Calculated properties

* Fe2Al13 [P-1]: r2SCAN mean Fe Bader volume 19.4 Å^3, mean Al Bader volume 14.2 Å^3
* Li3Tl(NO3)4 [#155]: r2SCAN mean Bader charge on lithium atoms 0.93 e, mean Bader charge on thallium atoms 0.89 e, mean Bader charge on nitrogen atoms 0.90 e, mean Bader charge on oxygen atoms -0.61 e
* ScRh4Zn8 [I4/mmm]: r2SCAN width of the hyperbolic region 0.00 eV, mean imaginary part of the interband dielectric function from 800 to 2500 nm 25
* LaPtSbO6 [#149]: r2SCAN shifted to the HSE06 gap ordinary-ray index of refraction at a wavelength of 589 nm 2.15, c-axis refractive index at 589 nm 2.04
* LiAg4Cl7 [Cm]: r2SCAN bare plasma frequency ωpl 1.69 eV, Fermi-surface rms average of vF 2.10 ×10⁵ m/s, figure of merit ρ0λ 41.2 ×10⁻¹⁶ Ω m², ħω_p,min 0.26 eV, maximum plasma energy ħω_p 2.86 eV, ρλ along the most favorable axis 15.1 ×10⁻¹⁶ Ω m²
* AgAl2O(BO3)2 [#5]: r2SCAN shifted to the HSE06 gap refractive index na at 589 nm 1.40, refractive index nb at 589 nm 2.47, refractive index n for 589 nm light polarised normal to (001) 3.48
* AgNi(CO3)2 [C2/c]: r2SCAN+U separation of the two highest valence bands in the VBM spin channel 0.00 eV
* GdCuAs2 [P4/nmm]: r2SCAN 5d-projected electron count per Gd site in the occupied bands 2.2, 4f-projected electron count per Gd site in the occupied bands 7.1, occupied Gd 4f band centre relative to EF -5.17 eV, 3d-projected electron count per Cu site in the occupied bands 9.7, occupied Cu 3d band centre relative to EF -3.00 eV, 4s-projected electron count per As site in the occupied bands 1.6